formula  case  functional  remark  mean ICOHP per Cl–Si bond, added Cl with 1 Si neighbours [eV]  mean ICOBI per Cl–Si bond, added Cl with 1 Si neighbors
initially bare α-quartz SiO2(0001), closed by siloxane bridges, after adsorbing 1.4 HCl per nm²  1.44 nm² cell  r²SCAN+rVV10  a rebuilt layer, which a real surface needn't reach; from a provisional projection  -8.48  0.94
β-Si3N4(0001) with 6.0 NH2 and 6.0 NH per nm², after replacing 6.0 NH2 per nm² by Cl  1.50 nm² cell  r²SCAN+rVV10  from a provisional projection  -7.52  0.85
4H-SiC(0001) with 1 ML of OH atop Si, after OH-to-Cl exchange at 1.0 sites per nm²  0.98 nm² surface cell  r²SCAN+rVV10  from a provisional projection; on the hexagonally stacked one of this polytype's two terraces; the starting surface has a lower form  -7.01  0.82
Si(100) slab with Cl surface coverage of 10.2 atoms per square nanometre, built from the bare p(2×2) surface with buckled dimers  1.18 nm² surface cell  r²SCAN+rVV10  a rebuilt layer, which a real surface needn't reach; from a provisional projection  -7.17  0.89